First-principles data

Ca1 Ga3 Y1 in No. 63
functional: DFT (r2SCAN)
Ca-3d N(EF) per eV per Ca atom: 0.35
Y-4d N(EF) per eV per Y atom: 0.75
Ga-4s N(EF) per eV per Ga atom: 0.014
Ga-4p N(EF) per eV per Ga atom: 0.29